Simulation summary

compound & system & method & remark & binding energy to the surface (negative if bound) [eV] & adsorption energy difference from the bare surface (positive if weaker) [eV] \\
\hline
(CH$_3$)$_3$CNH$_2$ adsorbed on Ru(0001) already carrying 7.9 NH adsorbates per square nanometre & in-plane cell area 1.02 nm² & rev-vdW-DF2 & this method missed its lab check on clean surfaces; the layer rearranges into a higher form than its reference, and a lower one may exist & -0.78 & 0.66 \\